Calculations on Ti on C's site in Si2CN4 [Aea2] with DFT-r2SCAN yield a Bader charge of the Ti atom (defect charge -4) of 1.94 e.
With DFT-r2SCAN, we obtain for substitutional Ti in α-Ge a Bader charge of the Ti atom (defect charge -1) of 1.28 e.